formula	symmetry	system	theory	remark	result
TiN(100) (bare) versus OH-terminated a-SiO$_{2}$ at 4.1 per nm²	-	initial uptake of methoxo(methyl)bis(methylcyclopentadienyl)hafnium with no inhibitor, under 10 Pa of precursor	transition-state theory on rev-vdW-DF2//r2SCAN+rVV10 (no better than guessing on published processes)	this method missed its lab check on sticking probabilities; first steps on ideal surfaces, not a film's selectivity; one patch of a glass that a learned potential made; the limits are for a further step that takes 1 s or no time; the reference surface relaxed to a lower form; the slab has a lower form; this approach missed its lab check on selectivity; uptake on TiN(100) may be too high	lower-bound estimate of the decadic logarithm of the uptake-rate ratio of TiN(100) to SiO$_{2}$ at 150 °C -6.9; lower-bound estimate of the decadic logarithm of the uptake-rate ratio of TiN(100) to SiO$_{2}$ at 250 °C -8.8; lower-bound estimate of the decadic logarithm of the uptake-rate ratio of TiN(100) to SiO$_{2}$ at 350 °C -9.5; upper limit of lg(R_TiN(100)/R_SiO$_{2}$) at T = 150 °C -4.0; upper limit of lg(R_TiN(100)/R_SiO$_{2}$) at T = 250 °C -3.9; upper limit of lg(R_TiN(100)/R_SiO$_{2}$) at T = 350 °C -3.4
CH$_{2}$OH(ads) → HCHO(ads) + H(ads) on the Ir(111) surface	-	-	r2SCAN+rVV10//rev-vdW-DF2	the same calculation in rev-vdW-DF2 missed its lab check	barrier height from the adsorbed reactant to the transition state 0.78 eV
dehydrated amorphous SiO$_{2}$ with 1.4 free OH groups per nm² and strained, exposed Si atoms	-	reaction SiH3Cl → SiH3* + Cl* (opening one of the surface's Si-O bonds), 1.45 nm² surface unit cell	HSE06-D3(BJ)//r2SCAN+rVV10	not checked against measurements; one patch of a glass that a learned potential made; the slab has a lower form	E(adsorbed products) − E(separated reactants) -1.42 eV
MnP-type GePt	-	crystal structure from r2SCAN, cell edges b, a, c in order of increasing length	HSE06 hybrid DFT	-	areal ballistic conductance for transport normal to the (001) plane 0.376 ×10¹⁵ S/m²; areal ballistic conductance for transport normal to the (100) plane 0.396 ×10¹⁵ S/m²; areal ballistic conductance for transport normal to the (010) plane 0.435 ×10¹⁵ S/m²; areal ballistic conductance for transport normal to the (110) plane 0.438 ×10¹⁵ S/m²; areal ballistic conductance for transport normal to the (101) plane 0.409 ×10¹⁵ S/m²; areal ballistic conductance for transport normal to the (011) plane 0.429 ×10¹⁵ S/m²
clean molybdenum (110) surface	-	bis(tert-butylimido)bis(dimethylamido)molybdenum adsorbed on a full inhibitor layer of acetic acid (bound by AcOH → C2H3O* + O* + ½ H2; 3.9 per nm²), less one molecule per cell,, 1.54 nm² surface unit cell	transition-state theory on rev-vdW-DF2//r2SCAN+rVV10	not checked against measurements; with estimated vibrations	activation energy for molecular desorption from the Arrhenius equation at 250 °C 0.95 eV; 150 °C rate constant for desorption as the intact molecule, as log10(k/s⁻¹) 8.4; 250 °C rate constant for desorption as the intact molecule, as log10(k/s⁻¹) 10.6; 350 °C rate constant for desorption as the intact molecule, as log10(k/s⁻¹) 12.0
gas-phase DEA channel SiH(NH$_{2}$)$_{3}$ + e⁻ → SiH(NH$_{2}$)$_{2}$⁻ + NH$_{2}$	-	-	r2SCAN-D4//ωB97X-D3(BJ)	not checked against measurements	thermochemical onset at 0 K 3.82 eV
monoclinic (P21/c) ZrO2 with uncompensated vacancies on 3.12% of the O sites	-	clamped to the polar phase's (111) plane at 0% biaxial strain, in its own lowest orientation, Zr32O62 cell	r2SCAN+rVV10	not checked against measurements; the monoclinic phase is strongly distorted	minimum pseudocubic lattice parameter 5.095 Å; pseudocubic lattice parameter b$_{pc}$, with a$_{pc}$ ≤ b$_{pc}$ ≤ c$_{pc}$ 5.182 Å; pseudocubic long-axis length 5.371 Å
CoSi$_{2}$(111) (bare, Si-Co-Si termination)	-	surface Co atom (bonded to H and 7 Si; 0.6 Å below the adsorbate-free surface's top heavy atom) beside reacted H2Se (split into HSe (on Co and Si) and H (on Co)), at a coverage of 0.91/nm²	RPBE ΔSCF on r2SCAN+rVV10 geometries	its lab check passed, but had no case like this; its calibration, in a metal, may not carry over; other products may be lower	cobalt 2p3/2 electron binding energy below the Fermi level after calibration against a single experimental peak 778.61 eV
4H-SiC	P63mc	W on Si's site, on the 2a site with 4 C neighbours at a mean 1.88 Å	DD-RSH-CAM	spin-orbit coupling matters here, and is left out; less sure for a partly filled d or f shell; a charge may not be stable	charge-state transition level (-/0) referenced to the VBM 3.23 eV; charge-state transition level (-/0) under the CBM 0.10 eV
LiPtGa2	Fm-3m	-	HSE06 hybrid DFT	not checked against measurements	ρ₀λ figure of merit in the constant-mean-free-path approximation 10.9 ×10⁻¹⁶ Ω m²
substitutional N on the O site in amorphous Ga-Zn-O (Ga:Zn = 1:1)	-	O site with d(O–Ga) = 1.79 Å and d(O–Zn) = 1.90, 1.95 Å in the defect-free cell	r2SCAN meta-GGA	a learned potential made the glass; not checked against measurements, and a related check on crystals missed; one site in one model; includes a lasting rearrangement of the glass	charge-state transition level (-/+) referenced to the VBM 0.76 eV
gas-phase reaction GaH3 + H2O → GaH2(OH) + H2	-	-	transition-state theory on PBE0-D3(BJ)	not checked against measurements; the barrier from the reactants' complex may be much higher	lg(k′/s⁻¹) at 200 °C and 100 Pa coreactant partial pressure, pseudo-first-order -0.8; lg(k′/s⁻¹) at 300 °C and 100 Pa coreactant partial pressure, pseudo-first-order 0.0; lg(k′/s⁻¹) at 400 °C and 100 Pa coreactant partial pressure, pseudo-first-order 0.6
Si(100)-(2×1):Cl with one Cl per dimer atom	-	etch step (*Si)2(*SiCl)Si• + NF3(g) → (*Si)2(*SiCl)SiF + NF2(g) (the dangling bond taking F from NF3), 1.18 nm² supercell	transition-state theory on r2SCAN+rVV10	this method missed its lab check on barriers; semilocal DFT tends to lower or remove radicals' barriers	log₁₀[r(1 Torr, 25 °C)/s⁻¹] for reaction from the gas phase (r per free site) 3.2; log₁₀[r(1 Torr, 250 °C)/s⁻¹] for reaction from the gas phase (r per free site) 3.0; log₁₀[r(1 Torr, 600 °C)/s⁻¹] for reaction from the gas phase (r per free site) 3.2; common logarithm of the rate coefficient in s⁻¹ for crossing the barrier from the adsorbed state at 25 °C 10.7; common logarithm of the rate coefficient in s⁻¹ for crossing the barrier from the adsorbed state at 250 °C 11.5
cubic O$_{3}$Y$_{2}$	Ia$\bar{3}$, #206	hydrogen in an interstitial position (H$_{i}$), charge 0, spin 1/2, about C3 symmetry, nucleus: Y with 6 O at 2.26 to 2.33 Å and 1 H at 2.44 Å, 2.44 Å from the atom with the most spin, mean of 4 alike	DD-PBE0 on HSE06 geometries	this charge is never the stable one; the isotropic part lacks core polarization	isotropic part of the ⁸⁹Y hyperfine tensor 7.98 MHz; ⁸⁹Y uniaxial hyperfine constant (A∥ − a$_{iso}$)/2 -0.32 MHz
clean ruthenium (0001) surface	-	reaction MoCl5 → MoCl4* + Cl* at a full inhibitor layer of butylphosphonic acid (bound by BuPO3H2 → PC4H10O3* + ½ H2; 5.7 per nm²), less one molecule per cell,, 10 Pa gas pressure, 1.57 nm² cell	transition-state theory on r2SCAN+rVV10	not checked against measurements; each molecule is taken to wait as the bound ion; from a constrained structure, not a true saddle; includes a rearrangement of the surface; other bonds change too; the adsorbed precursor is ionized, so this holds only at about one per cell; the inhibitors move aside, over an unknown barrier; the reference layer relaxed to a lower form; the top may be a constrained point on the way into the layer; with estimated vibrations	log10 of the prefactor of the reaction from the adsorbed state in s⁻¹ at 400 °C 12.4; decadic logarithm of the rate coefficient in s⁻¹ for reaction out of the adsorbed state at 400 °C -2.0
CH$_{2}$C(C)O(ads) → CHC(C)O(ads) + H(ads) on the Rh(211) surface	-	-	harmonic transition-state theory on rev-vdW-DF2	this method missed its lab check on barriers	log10(k$_{f}$/s⁻¹) at 200 °C 6.7; log10(k$_{f}$/s⁻¹) at 300 °C 8.0; log10(k$_{f}$/s⁻¹) at 400 °C 8.9; base-10 logarithm of the per-site reverse rate constant in s⁻¹ at 300 °C and unit coverages 7.1
gaseous 1-C4F8	-	name: octafluoro-1-butene	B2GP-PLYP-D3(BJ)//ωB97X-D3(BJ)	-	ionization energy without geometry relaxation 10.92 eV; IP_ad 10.33 eV; EA_ad 0.38 eV
*CH$_{3}$C + *O → *CH$_{2}$C + *OH on W(110)	-	-	r2SCAN+rVV10//rev-vdW-DF2	the same calculation in rev-vdW-DF2 missed its lab check	transition-state energy relative to the separately adsorbed reactants 1.79 eV
the gas-phase dissociative ionization e⁻ + [CuH]2 → CuH⁺ + CuH + 2 e⁻	-	-	r2SCAN-D4//ωB97X-D3(BJ)	not checked against measurements	thermochemical onset at 0 K 10.91 eV
gaseous TaF	-	name: tantalum monofluoride	CCSD(T)//ωB97X-D3(BJ)	not checked against measurements; includes a large, rough spin-orbit shift; spin-contaminated	ionization energy without geometry relaxation 7.75 eV; IP_ad 7.72 eV; electron affinity at the fixed neutral geometry 0.48 eV; EA_ad 0.57 eV
gas-phase reaction BMe2(iPr) → BHMe2 + propene	-	-	PBE0-D3(BJ)	-	absolute value of the TS imaginary frequency 227 1/cm; C···H separation in the TS structure for the bond undergoing scission 1.863 Å; B···C separation in the TS structure for the bond undergoing scission 1.891 Å; r‡(B···H), forming 1.233 Å
Si$_{0.5}$Ge$_{0.5}$(100)-(2×1) with one H on each dimer atom, after exchanging 1.6 H per nm² for F	-	reaction H(surface) + HF(g) → F(surface) + H2(g), surface unit cell of 1.23 nm²	RPA@PBEsol//r2SCAN+rVV10	r2SCAN+rVV10 missed its lab check on metals; one random arrangement of the alloy	average ΔE of reaction over the coverage range from zero to the present coverage -0.97 eV
the reaction NH* → H* + N* on Si-terminated PtSi(011) (axes b < a < c)	-	-	harmonic transition-state theory on optB88-vdW//rev-vdW-DF2	the same calculation in rev-vdW-DF2 missed its lab check on barriers; the surface itself rearranges	log10(k$_{f}$/s⁻¹) at 200 °C -5.4; log10(k$_{f}$/s⁻¹) at 300 °C -2.2; log10(k$_{f}$/s⁻¹) at 400 °C 0.0; base-10 logarithm of the per-site reverse rate constant in s⁻¹ at 300 °C and unit coverages 2.5
(CH3)2NNH2 adsorbate on the Hf/N-terminated HfN(100) facet	-	-	optB88-vdW//rev-vdW-DF2	the same calculation in rev-vdW-DF2 missed its lab check on binding energies; the program warned about an electronic state	adsorption free energy in the harmonic approximation at 200 °C and 10 Pa -0.16 eV; adsorption free energy in the harmonic approximation at 300 °C and 10 Pa 0.11 eV; adsorption free energy in the harmonic approximation at 400 °C and 10 Pa 0.38 eV